DFT results

2H-molybdenum diselenide, point defect Pdᵢ by DD-RSH-CAM -> nearest-neighbor Pd-Se distance (charge state 0) 2.33 Å
3R-indium monoselenide, point defect Pdᵢ by HSE06 -> nearest-neighbor Pd-Se distance (charge state +1) 2.63 Å